First-principles data

Formula, Space group, Case, Method, Remark, Result
bare Ru(0001) surface, -, "reaction HfCpCl3 → C5H4Cl3Hf* + H* (by C-H scission; HfCpCl3 = trichloro(cyclopentadienyl)hafnium) at a full inhibitor layer of acetylacetone (enol) (bound by Hacac → C5H7O2* + ½ H2; 2.5 per nm²), cell footprint 1.57 nm²", r²SCAN+rVV10, "the inhibitors move aside, over an unknown barrier", atoms-in-molecules (AIM) charge of the reacting Ru atom at the transition state 0.10 e; atoms-in-molecules (AIM) charge of the reacting C atom at the transition state -0.29 e; atoms-in-molecules (AIM) charge of the reacting H atom at the transition state -0.03 e
Gd substituting for Hf paired with an O vacancy at the 180° domain wall on (010) in polar orthorhombic (Pca2₁) Hf₀.₅Zr₀.₅O₂, -, "with the tetragonal pattern reversed and the polar layers in register, which is locally Pbca, cations ordered in planes that alternate along c, charge +1, defect at (0, 0, 0) and (0.25, -0.25, -0.25) of the non-polar parent's cell, 3-fold O site, one defect per 53 Å² of wall", r²SCAN+rVV10, the defect changes its form as the wall passes, shortest Gd bond length at the most stable site at the domain wall 2.27 Å; Bader partial charge of the gadolinium atom at its most favorable site at the domain wall 2.23 e; min. Gd bond length (preferred domain) 2.27 Å; QTAIM (Bader) net charge of Gd in its favored domain 2.23 e
layered hexagonal (held flat) Al0.75Sc0.25N with Y on 16.7% of the cation sites, -, "clamped to the wurtzite phase's (0001) plane at 0% biaxial strain, one quasi-random Al28Sc12Y8N48 cell", LDA, the same calculation in HSE06 missed its lab check, theoretical band gap Eg (counting any defect levels) 1.1 eV
H interstitial close to the Si(110)/SiO₂ interface, -, "5.2 Å inside a-SiO₂ from interface 2, coordinated by 1 O (q = +1) or 1 Si (q = -1)", HISS, one site in one model; shallow levels aren't counted; its depth differs with its charge, Fermi-level-independent charge state within the band gap of Si 1 e
Al(CH₃)₂Cl₂* → Al(CH₃)₂Cl* + Cl* on the (111) surface of Al₃Sc, -, -, non-spin-polarized r²SCAN+rVV10//rev-vdW-DF2, the same calculation in rev-vdW-DF2 missed its lab check; these minima needn't be the lowest, "forward energy barrier measured from the nearest reactant-side minimum along the reaction path 0.120 eV; reverse reaction barrier, Eb,rev, from the minimum reached by downhill relaxation from the TS to the product side 0.412 eV"
wurtzite GaN, P63mc, interstitial Cu, r²SCAN, -, dNN(Cu–N) at q = +1 1.99 Å
tantalum nitride, P6̄2m, "Hᵢ migration, over-barrier hopping only, along [001], where transport is fastest, 1 bar H₂ atmosphere, treated as an ideal dilute solution without compound formation", r²SCAN + harmonic transition-state theory, not checked against measurements, common logarithm of the permeability coefficient in atoms per metre per second at 100 °C -25.9; common logarithm of the permeability coefficient in atoms per metre per second at 400 °C -5.7; common logarithm of the permeability coefficient in atoms per metre per second at 800 °C 3.6
the gas-phase dissociative electron attachment e⁻ + TiCp(OH)3 → TiCp(OH)2⁻ + OH, -, -, r²SCAN-D4//ωB97X-D3(BJ), not checked against measurements; a ground state's spin is unsure, thermochemical onset at 0 K 4.18 eV
silyl-transfer reaction Ga(C₂H₅)₃ + SiH₄ → Ga(C₂H₅)₂(SiH₃) + C₂H₆ in the gas phase, -, -, r²SCAN-D4//ωB97X-D3(BJ), not checked against measurements, 298 K activation enthalpy for the singlet channel measured from the separated-reactant asymptote 104.1 kJ/mol
"MoO2Cl2 adsorbed on fluorinated rutile SnO2(110), with 4.7 terminal F and 4.7 bridging F per nm²", -, "coverage 0.78 per nm², intact", rev-vdW-DF2//r²SCAN+rVV10, "not checked against measurements; depends on the slab's thickness; at best metastable, as a reacted form is lower in r2SCAN+rVV10", "adsorption energy, defined as E(adsorbate/surface) − E(surface) − E(free adsorbate) -0.39 eV"
free pair of neutral chlorine and tantalum atoms, -, "collision: head-on, energy: CM frame, electronic state: lowest found", scalar-relativistic CCSD(T), "not checked against measurements; lacks spin-orbit coupling, which matters here; less sure, as one determinant describes the pair poorly", distance of closest approach r0 at E = 1 eV 1.718 Å; distance of closest approach r0 at E = 3 eV 1.660 Å
ordered Hf₀.₅Zr₀.₅O₂, P2₁, "As interstitial defect (Asᵢ), chemically ordered alloy", G0W0@r²SCAN + r²SCAN relaxation energies, a lower state may be missing; an unsure finite-size correction; the host's gap may be too narrow; not converged with the cell's size; not checked against measurements, (5+/3+) transition level above the valence band 2.06 eV
amorphous In-Ga-Zn-O (In:Ga:Zn = 2:1:2), -, "Zn atom (bonded to 4 O at 1.95 to 2.02 Å), defect-free, melt-quenched sample 3", r²SCAN, "such values missed their lab check; a learned potential made the glass; the sign means little, as η is near 1", ⁶⁷Zn C_Q -13.8 MHz; asymmetry parameter η of the electric field gradient tensor 0.98
amorphous Al₂O₃ with 7.2×10¹⁴ OH/cm², -, "HfCl4 adsorbed on a full inhibitor layer of (dimethylamino)trimethylsilane (bound by SiMe3(NMe2) + H* → SiC3H9* + C2H7N; 2.7 per nm²), cell footprint 1.11 nm²", optB88-vdW//r²SCAN+rVV10, not checked against measurements; one patch of a glass that a learned potential made; the slab has a lower form, "molecular adsorption energy, E(surface + molecule) − E(surface) − E(molecule) -0.80 eV"
substitutional O at the Si site 3.3 Å below the Ni/Si-terminated NiSi(010) surface, -, "b < a < c setting, O relaxes off-site", rev-vdW-DF2, this method missed its lab check on pure metals, O_Si defect formation energy with chemical potentials from gas-phase H₂O minus H₂ for O and the elemental solid for Si 2.96 eV; segregation energy E_seg with respect to the same type of site at a depth of 5.0 Å (negative if this site is favoured) -0.11 eV
single F-for-O substitution in a low-density model of amorphous InGaZnO₄ at 4.75 g/cm³, -, "O site with d(O–Ga) = 1.80 Å and d(O–Zn) = 1.91, 2.10 Å in the defect-free cell", DD-PBE0, a learned potential made the glass; not checked against measurements; one site in one model, "reaction energy Er for occupying the vacant O site from ½F₂ (charge state going from 0 to +1, electron chemical potential at the CBM, negative if downhill) -3.39 eV; reaction energy Er for occupying the vacant O site from ½F₂ (charge state going from +2 to +1, electron chemical potential at the CBM, negative if downhill) -6.71 eV"
(011̄2) GaF₃ at the fivefold site, -, "reaction Ga(hfac)3* → Ga vacancy + Ga(hfac)3(g) at a top Ga atom (originally bonded to 5 F), simulation cell with a 2.01 nm² cross-section parallel to the surface", r²SCAN+rVV10, not checked against measurements; a state may be metastable; crowded by its periodic images, E_des of the etch product 2.90 eV
"Cu₂O(100) model of the Cu native oxide, with 5.6 bridging OH sites per nm²", -, "reaction O-H* + Ru(cymene)(chd) → O-Ru(chd)(cymene·H)* (Ru(cymene)(chd) = (1,3-cyclohexadiene)(p-cymene)ruthenium), 1.43 nm² supercell, gas pressure 10 Pa", transition-state theory on optB88-vdW//r²SCAN+rVV10, r2SCAN+rVV10 missed its lab check on sticking probabilities; a lower path may exist; crowded by its periodic images; with estimated vibrations, "log10 of the surface reaction rate constant relative to the adsorbed state, k in s⁻¹, T = 250 °C -5.7"
aluminum nitride, P6₃mc, "(011̄2) cleavage, wurtzite structure, a corrugated cut whose sides interlock by 0.61 Å, with N outermost on both sides", r²SCAN+rVV10 on r²SCAN geometries, not checked against measurements; may depend on the slab's thickness, "relaxed W_sep (1×1 cell, total for the two surfaces) 7.99 J/m²"
the aqueous cleavage of the Si-C bond of Si(OH)F2-CH2SiH3 (a cluster model of SiC or SiCO) by F⁻, -, "3 further explicit waters, etchant at 1 mol/L, associative path", ωB97M-V/SMD//B3LYP-D4, this method missed its lab check, gas-phase electronic term ΔE‡_gas of the Gibbs energy of activation at 25 °C 9.6 kJ/mol; contribution of implicit solvation to the free energy of activation at 25 °C 59.7 kJ/mol; zero-point component ΔE_ZPE of the Gibbs activation energy at 25 °C 4.9 kJ/mol; thermal enthalpy term ΔH‡_therm of the Gibbs energy of activation at 25 °C -6.3 kJ/mol; contribution of the entropy of activation to ΔG‡ at 25 °C (−TΔS‡) 70.0 kJ/mol
C₆H₆ adlayer on the Si-terminated MoSi₂(112) surface (tetragonal phase), -, 1.24 nm² of surface per periodic cell, r²SCAN+rVV10//rev-vdW-DF2, "not checked against measurements; the surface itself rearranges; at best metastable in rev-vdW-DF2; a forced packing, past saturation; lies above a mixture of thinner and denser layers in rev-vdW-DF2", average adsorption energy per adsorbate at a coverage of 2.4 nm⁻² (negative if bound) 0.90 eV
the gas-phase insertion Ti(CH3)Cl3 + SiH2 → Ti(SiH2Cl)(CH3)Cl2, -, -, transition-state theory with Eckart tunneling on ωB97M-V//ωB97X-D3(BJ), "this method missed its lab check on rates; in ωB97M-V at 300 °C it's limited by collisions, so only an upper bound; overstated, as the saddle lies below the reactants; may be far slower at low pressure", common logarithm of the high-pressure limiting rate coefficient in cm³ molecule⁻¹ s⁻¹ at 100 °C -9.4; common logarithm of the high-pressure limiting rate coefficient in cm³ molecule⁻¹ s⁻¹ at 200 °C -9.3; common logarithm of the high-pressure limiting rate coefficient in cm³ molecule⁻¹ s⁻¹ at 300 °C -9.3; common logarithm of the high-pressure limiting rate coefficient in cm³ molecule⁻¹ s⁻¹ at 400 °C -9.2
CH3CN adsorbed on Cu(111), -, -, r²SCAN+rVV10//rev-vdW-DF2, the same calculation in rev-vdW-DF2 missed its lab check, "energy of adsorption (negative = exothermic) -0.65 eV; formation energy relative to CH₄(g), NH₃(g) and H₂(g) 3.18 eV"
AlHCl2 adsorbed on Al/Ir-terminated IrAl(110), -, -, detailed balance with unit sticking on RPBE//rev-vdW-DF2, the same calculation in rev-vdW-DF2 missed its lab check on binding energies; a bond is so stretched that an adsorbate may be little more than its pieces, log10 k_des(200 °C) in s⁻¹ -7.1; log10 k_des(300 °C) in s⁻¹ -3.0; log10 k_des(400 °C) in s⁻¹ -0.1
non-crystalline In-Ga oxide of metal composition In:Ga = 3:1, -, "In atom (bonded to 5 O; 3.49 Å from the defect) at an O vacancy (charge 0; the missing O was bonded to 1 In and 2 Ga; nearest metals Ga at 1.6 Å, Ga at 1.9 Å, In at 2.0 Å, Ga at 3.2 Å and In at 3.2 Å)", HSE06 on r²SCAN geometries, "such values missed their lab check, which had only other elements; a learned potential made the glass", ¹¹⁵In quadrupole coupling C_Q (eQV_zz/h) 255 MHz
zinc-blende silicon carbide, -, "Se dopant on a C site (Se_C), charge state +2", HSE06, -, direction-independent on-site spring constant k of selenium 22.6 eV/Å²
an isolated pair of neutral Al and Hf atoms, -, "lowest electronic state found, relative to the separate atoms", scalar-relativistic ωB97M-V, not checked against measurements, E_int at R = 0.6 Å 734.1 eV; E_int at R = 0.7 Å 428.1 eV; E_int at R = 0.8 Å 267.7 eV
free pair of neutral phosphorus and arsenic atoms, -, "lowest-lying state found, measured from the free-atom dissociation limit", scalar-relativistic ωB97M-V, not checked against measurements, E_int at R = 0.2 Å 9355.9 eV; E_int at R = 0.25 Å 5828.5 eV; E_int at R = 0.3 Å 3774.6 eV; E_int at R = 0.35 Å 2553.4 eV; E_int at R = 0.4 Å 1802.8 eV; E_int at R = 0.45 Å 1322.2 eV
gaseous Te(NH2)2⁻, -, "doublet, anion of: diamidotellurium", ωB97X-D3(BJ), -, zero-point energy 1.326 eV; minimum harmonic frequency ω_min 135 cm⁻¹; highest normal-mode frequency (harmonic) 3574 cm⁻¹
amorphous In-Ga-Zn-O (In:Ga:Zn = 5:1:6), -, "Zn atom (bonded to 5 O; 3.97 Å from the defect) at an O vacancy (charge 0; the missing O was bonded to 1 In and 3 Zn; nearest metals In at 1.5 Å, Zn at 1.5 Å, Zn at 2.4 Å, Zn at 2.9 Å and In at 3.5 Å)", LAK on r²SCAN geometries, such values missed their lab check; a learned potential made the glass; it may ionize in a larger cell, ⁶⁷Zn C_Q -27.6 MHz
YAG (YAG), Ia3̄d, "W dopant on an Al site (W_Al), 16a site, 6-fold coordinated by O, average neighbour distance 1.92 Å, at the chemical potentials giving the lowest formation energy, μ_W = 0 eV and μ_Al = -3.39 eV referenced to the elements", r²SCAN with HSE06 band edges, the defect may not keep this charge in a larger cell; not checked against measurements, ΔEf(q = -2) with the Fermi energy at the VBM 14.69 eV; ΔEf(q = -3) with the Fermi energy at the VBM 21.39 eV
amorphous SiO₂ with 4.1×10¹⁴ OH/cm², -, "HfCl4 adsorbed on a full inhibitor layer of acetic acid (bound by AcOH + OH* → C2H3O2* + H2O; 3.4 per nm²), less one molecule per cell,, cell footprint 1.45 nm²", optB88-vdW//r²SCAN+rVV10, not checked against measurements; one patch of a glass that a learned potential made; the slab has a lower form, "molecular adsorption energy, E(surface + molecule) − E(surface) − E(molecule) -1.25 eV"